DFT results

| Crystal | Case | Method | Remark | Relative energy of the initial state (zero: separated neutral site and H2O gas molecule) [eV] | Relative energy of the transition state (zero: separated neutral site and H2O gas molecule) [eV] | Energy of the reaction-path end point relative to the neutral site and H2O at infinite separation [eV] |
|---|---|---|---|---|---|---|
| an O vacancy near the interface of SiO2 on the polar faces of GaN | 3.0 Å into the amorphous SiO2 from interface 1, the Ga face, (0001), of GaN against SiO2, total charge 0, reaction: Si-Si + H2O → Si-OH + H-Si | r2SCAN+rVV10 | one path at one site in one model; may include a change elsewhere in the stack; not checked against measurements | -0.99 | 0.02 | -1.79 |